DFT results

Within r2SCAN, LiLa3Ge3 (space group Cmcm) is found to have an E_f of -0.8 eV/atom.